## ScNb3 [P2/m]
GGA-PBEsol results
mean distance d_avg of the 14 nearest atoms from the Sc site: 3.079 angstrom